Simulation summary

IrCo [I41/amd], (001) surface, 5.6 Å film by HISS -> theoretical band gap 0.00 eV
Hf1 Se4 [P4/mcc] by r²SCAN-L -> theoretical band gap 0.00 eV
Ni1 Pd1 Sb1 [F4̄3m], (110) surface plane, slab thickness = 8.3 Å by HSE06 -> theoretical band gap 0.00 eV
B1 Rh3 Sn1 [I4/mcm], (100) surface plane, slab thickness = 8.6 Å by HSE06 -> theoretical band gap 0.00 eV